First-principles data

Calculations on ScGa2Al3N6 (space group P3m1, No. 156) with PBE yield a crystal density of 4.149 g/cc, an average nearest-neighbour interatomic distance of 1.934 angstrom, an a-axis lattice constant of 3.215 angstrom, a cell parameter along the c axis of 15.62 angstrom and an average Sc-site bond length (4 nearest neighbors) of 2.050 angstrom.